Calculated properties

At the LDA level, NbCdCl4 (C2/m) shows a density of states within about 0.2 eV of the Fermi level of 0.263 states/eV per atom.